With a mean-field microkinetic model on RPBE//rev-vdW-DF2 (worse than guessing on published processes), we obtain for Ru growth on Ru(0001) by thermal ALD with sequential pulses of Ru(DMPD)(EtCp) (DER) and H2O (doses: 10 Pa for 2 s then 100 Pa for 10 s, with 5 s purges, dmpd: 2,4-dimethylpentadienyl) (remark: this model missed its lab check; the model has no sink for the precursor's carbon, so any that stays limits growth; no growth of Ru; that may be false, as this functional puts deposition too far uphill) a net per-cycle Ru growth at 100 °C of 0.00 atoms/nm², a net per-cycle Ru growth at 200 °C of 0.00 atoms/nm², a net per-cycle Ru growth at 300 °C of 0.00 atoms/nm² and a net per-cycle Ru growth at 400 °C of 0.00 atoms/nm².
With a mean-field microkinetic model on r²SCAN+rVV10//rev-vdW-DF2 (worse than guessing on published processes), we obtain for thermal ALD of RuSi with [RuCl2(CO)3]2 as the first precursor and SiH2Cl2 as the co-reactant on the Ru/Si-terminated (110) face of CsCl-structured RuSi (doses: 10 Pa for 2 s then 100 Pa for 10 s, with 5 s purges) (remark: this model missed its lab check; growth from the precursor alone may be false; the model has no sink for the precursor's carbon, so any that stays limits growth; some by-products' volatility is assumed; self-limited growth, off the film's composition) a net per-cycle Ru growth at 200 °C of 12 atoms/nm² and a net per-cycle Si growth at 200 °C of 18 atoms/nm².